formula, space group, method, result
MnLa2N3, "P1, No. 1", DFT (r2SCAN), minimum manganese–nitrogen bond distance d_min 1.80 Å; minimum lanthanum–nitrogen bond distance d_min 2.41 Å
LiSiH6I, "P1, No. 1", r2SCAN+rVV10, valence band DOS mass 17 m0; effective density of states in the valence band at room temperature 1.8e+21 cm^-3; ΔE(VB1–VB2) 0.00 eV
PtRh2W, "Amm2, No. 38", DFT (r2SCAN), density of electronic states at ε_F 0.67 per eV per atom
Mg3IrSi3, C2/m, DFT (r2SCAN), mean Bader atomic volume of magnesium 6.3 Å^3; mean Bader atomic volume of iridium 29.4 Å^3; mean Bader atomic volume of silicon 24.4 Å^3